Computed values

Sb3AsTe6 (P21/m, monoclinic) / HSE06 with spin–orbit coupling / undoped Seebeck coefficient along the best-conducting direction at 300 K -388 μV/K / undoped Seebeck coefficient along the best-conducting direction at 600 K -214 μV/K / undoped Seebeck coefficient along the best-conducting direction at 900 K -146 μV/K / undoped Seebeck coefficient along the second-best conducting direction at 300 K -298 μV/K / undoped Seebeck coefficient along the second-best conducting direction at 600 K -191 μV/K / undoped Seebeck coefficient along the second-best conducting direction at 900 K -146 μV/K
bismuth selenide (Bi2Se3) (P21/m, monoclinic) / HSE06 with spin–orbit coupling / undoped Seebeck coefficient along the best-conducting direction at 600 K -357 μV/K / undoped Seebeck coefficient along the best-conducting direction at 900 K -262 μV/K / undoped Seebeck coefficient along the second-best conducting direction at 600 K -179 μV/K / undoped Seebeck coefficient along the second-best conducting direction at 900 K -25 μV/K / Seebeck coeff. (intrinsic, 3rd most conductive direction, 600 K) -363 μV/K / Seebeck coeff. (intrinsic, 3rd most conductive direction, 900 K) -205 μV/K